Simulation summary

| formula | space group | measured | method | static dielectric constant |
|---|---|---|---|---|
| Na2Be(N3)N | Aea2, no. 41 | - | r²SCAN | 8 |
| CsGaSe2-mC16 | C2/c, no. 15 | - | r2SCAN+rVV10 | 8 |
| zircon-type ScPO4 | I41/amd | - | r2SCAN+rVV10 | 11 |
| KNaPdTe2 | Cmc21, no. 36 | - | r²SCAN | 12 |
| ZrGeO4 | P-421m | - | PBE | 42 |
| LiAlF4 | P21/c, no. 14 | - | PBEsol | 7 |
| PbBeGeO4 | I-4, no. 82 | - | r²SCAN | 34 |
| tetragonal RbCaF3 | - | - | HSE06 | 10 |
| LiBaF3 | Pm-3m | static permittivity = 11.71 (cubic) | HSE06 | 16 |
| Tl2ThSnTe4 | P2/c | - | r2SCAN+rVV10 | 34 |
| NaBa2Nb3O10 | I-4m2, no. 119 | - | r²SCAN | 109 |
| LiClO2 | C2/m, no. 12 | - | r2SCAN+rVV10 | 4 |
| NaMgPO4 | P21, no. 4 | - | r2SCAN+rVV10 | 8 |
| KNaCl2 | Imma, no. 74 | - | r2SCAN+rVV10 | 8 |
| LiSrN | Pnma, no. 62 | - | r2SCAN+rVV10 | 13 |
| PbAcO2Cl | Cmcm | - | r²SCAN | 17 |
| Pb2TeSe | R-3m, no. 166 | - | r2SCAN+rVV10 | 243 |
| KHCO3 | P1, no. 1 | - | r²SCAN | 5 |
| Na2PtTe2 | Immm, no. 71 | - | r2SCAN+rVV10 | 11 |
| Li2O | Fm-3m, no. 225 | static permittivity = 6 (at 7-15 GHz, before irradiation, microwave cavity perturbation) | PBEsol | 7 |
| LiBF4 | I41/amd, no. 141 | - | r²SCAN | 18 |
| Ba(N3)2 | C2/m, no. 12 | Ba(N3)2 (P21/m): static permittivity = 7.7 | HSE06 | 8 |
| Sc2WO6 | P212121, no. 19 | - | r²SCAN | 28 |
| tetragonal BiOBr | P4/nmm | - | HSE06 | 54 |